Simulation summary

## LaBi3Ni4O12 (lanthanum bismuth nickel oxide) in #1
r2SCAN+U results
maximum on-site magnetic moment: 1.66 Bohr magnetons
saturation magnetic polarisation Js: 0.00 T
FM stabilisation energy against the most favourable competing order: -66 meV per magnetic atom